Simulation summary

When Ta (Pm-3n) is calculated with AM05, the DOS within ~0.2 eV of EF is 0.970 states/eV per atom.
We ran rev-vdW-DF2 on rhombohedral Bi3Se4 (R-3m, no. 166) (under uniaxial strain of +1% in the [0001] direction) and found that its DOS within ~0.2 eV of EF is 0.423 states/eV per atom, its energy relative to the unstrained structure is 0.194 meV/atom and its σ (uniaxial, tension positive) is 0.200 GPa.
When tetragonal FeSc4 (I4/m, no. 87) (uniaxially strained by +3% along [001], zero transverse strain) is calculated with PBEsol, the DOS within ~0.2 eV of EF is 1.095 states/eV per atom, the energy relative to the unstrained structure is 8.142 meV/atom and the σ (uniaxial, tension positive) is 4.207 GPa.
When trigonal AgOsTaO6 (P312, no. 149) is calculated with LDA, the DOS within ~0.2 eV of EF is 0.596 states/eV per atom, the spin polarization ratio near the Fermi energy is 4.91 % and the highest spin moment of any atom is 0.671 μB.
We ran r²SCAN on tetragonal Sn2LiLu (P4/nmm, no. 129) (keeping the LuZnSn2 lattice) and found that its DOS within ~0.2 eV of EF is 0.481 states/eV per atom.
We ran r²SCAN on cubic Ga4Ir3Ni (Im-3m, no. 229) and found that its DOS within ~0.2 eV of EF is 0.519 states/eV per atom.
When trigonal Al4AuCo3 (P3m1, no. 156) is calculated with r²SCAN+rVV10, the DOS within ~0.2 eV of EF is 0.477 states/eV per atom, the spin polarization ratio near the Fermi energy is -37.15 %, the isotropic shear modulus μ (Hill approximation) is 40.64 GPa, the aggregate Young's modulus Y (VRH) is 110.8 GPa, the elastic stiffness coefficient c11 is 183.3 GPa and the elastic stiffness coefficient c12 is 135.3 GPa.
When monoclinic Ag6Au2Ti (C2/m, no. 12) is calculated with optPBE-vdW, the DOS within ~0.2 eV of EF is 0.480 states/eV per atom.
We ran revTPSS on Nb3MoRu2 (P4/mmm) (+2% biaxial strain in the (001) plane, other dimensions held) and found that its DOS within ~0.2 eV of EF is 0.822 states/eV per atom.
We ran r²SCAN on monoclinic CrMo5 (C2/m, no. 12) (uniaxially strained by +1% along [010], zero transverse strain) and found that its DOS within ~0.2 eV of EF is 0.585 states/eV per atom, its energy relative to the unstrained structure is 2.086 meV/atom and its σ (uniaxial, tension positive) is 4.738 GPa.
When hexagonal InCoSc3 (P6_3/mmc, no. 194) (under uniaxial strain of -2.4% in the [1-100] direction) is calculated with WC, the DOS within ~0.2 eV of EF is 0.962 states/eV per atom.
When B2 IrAl (Pm-3m) is calculated with r²SCAN+rVV10, the DOS within ~0.2 eV of EF is 0.251 states/eV per atom.